Computed values

[DFT (PBEsol)] Ru3Ta (Pm-3m, cubic), dilute-limit Nb incorporation: heat of solution of Nb on Ta's site = -0.65 eV, heat of solution of Nb on Ta's site at saturation = 0.00 eV, change of volume by one atom of Nb on Ta's site = -0.1 Å³